Calculated properties

Nᵢ–S_{C} in 4H-SiC in P6₃mc, no. 186 (4H polytype, charge 0, spin 1/2, on the hexagonal site of C, about C1 symmetry, nucleus: C with 4 Si at 1.86 to 1.90 Å, 1.86 Å from the atom with the most spin) was studied in r2SCAN on HSE06 geometries (remark: this charge is never the stable one; rough, as it's sensitive to the k-mesh; in a test radical the isotropic part was over 25% off the all-electron value), where its ¹³C Fermi contact term a equals 30.9 MHz and its ¹³C anisotropic hyperfine parameter b (A∥ = a + 2b) equals 2.10 MHz.
Na_{C} in diamond (C) (charge 0, spin 3/2, about Td symmetry, nucleus: C with 4 C at 1.52 to 1.55 Å, 2.28 Å from the atom with the most spin, mean of 12 alike) was studied in PBEsol on HSE06 geometries, where its ¹³C Fermi contact term a equals 11.3 MHz, its ¹³C anisotropic hyperfine parameter b (A∥ = a + 2b) equals 1.57 MHz and its spin density integrated over the atom's Voronoi cell equals 0.037 electrons.